First-principles data

β-gallium(III) oxide in C2/m, #12, rhenium atom occupying a gallium lattice site, charge +2, spin 1, on the Ga site with 6 O at a mean 2.00 Å, about C1 symmetry, nucleus: Ga with 6 O at 1.90 to 2.19 Å, 3.18 Å from the atom with the most spin by HSE06 (remark: the isotropic part lacks core polarization) => ⁶⁹Ga isotropic hyperfine coupling 44.9 MHz, ⁶⁹Ga anisotropic hyperfine parameter b (A∥ = a + 2b) 1.65 MHz